DFT results

We ran DFT-PBEsol on an indium-for-tin substitution (In_Sn) (site 1 of 2) in ordered Sn0.2Ge0.8 in Cm (on 1 of 6 sublattice sites) and found that its substitutional energy is 0.35 eV.

When a neutral niobium-on-ruthenium antisite defect (Nb_Ru) in Ru2NbZr in P4/mmm (32-atom cell, μ_i = μ_i(pure element)) is calculated with DFT (LDA) (remark: doubtful: it includes the strain energy of another functional's geometry), the E_form is -0.25 eV.